- trigonal Ag1 Bi1 F6 Zn1 (space group P-31c): r2SCAN shifted to the HSE06 gap + SOC E_onset (direct absorption, α = 1/μm) 4.36 eV, calculated optical absorption onset relative to Eg 0.23 eV, E_onset (direct absorption, α = 10/μm) 4.56 eV, direct optical absorption coefficient α at λ = 589 nm 0.00 per μm, ideal solar cell efficiency η (thickness L = 0.5 μm, direct absorption) 0.0 %
- Sr3Tl5 (space group Cmcm): r2SCAN shortest Tl–Tl distance 3.15 Å, Sr–Tl nearest-neighbor distance 3.37 Å